First-principles data

Q: What does DFT-r2SCAN give for RbNiC2N2Br in I4/mmm?
A: The largest local spin magnetic moment μ_spin is 1.616 μB.

Task: estimate the DFT-HSE06 result for ZnIn₁₁As₁₀Sb₂ in Fmm2, no. 42 (remark: doubtful).
Answer: largest local spin magnetic moment μ_spin 0.000 μB

Task: estimate the GAM result for Lu substituting for Ba in NiAs-type BaO in P63/mmc (12.5% Lu).
Answer: largest local spin magnetic moment μ_spin 0.043 μB

Task: estimate the TASK result for CuRhF₆ in P-31c, no. 163.
Answer: largest local spin magnetic moment μ_spin 0.917 μB

Task: estimate the r2SCAN+D3(BJ) result for Ge substituting for Ta in Ba2BiTaO6 in R-3 (1 in 4).
Answer: largest local spin magnetic moment μ_spin 0.057 μB

Q: What does DFT-PBEsol give for YCuF₆ in R-3, no. 148?
A: The largest local spin magnetic moment μ_spin is 1.158 μB.

Task: estimate the r2SCAN+rVV10 result for Rb₂VF₄ in I4/mmm, no. 139.
Answer: largest local spin magnetic moment μ_spin 2.397 μB

Q: What does DFT-r2SCAN give for Eu₂OI₂ in Ibam, no. 72?
A: The largest local spin magnetic moment μ_spin is 6.781 μB.

Task: estimate the DFT-HSE06 result for the (11-20) surface of AgMnSe2 in R3m (3.7 Å film) (remark: not the ground state).
Answer: largest local spin magnetic moment μ_spin 4.008 μB

Q: What does DFT-HSE06 give for CsReF₆(11-20) surface in R-3, no. 148 (film thickness 12.1 Å)?
A: The largest local spin magnetic moment μ_spin is 1.149 μB.

Q: What does DFT-HSE06 give for TlNiO₃(001) surface in Pnma, no. 62 (film thickness 5.2 Å)?
A: The largest local spin magnetic moment μ_spin is 0.952 μB.

Task: estimate the r2SCANh result for Cu₄CoSi₂S₇ in C2, no. 5 (remark: not the ground state).
Answer: largest local spin magnetic moment μ_spin 2.456 μB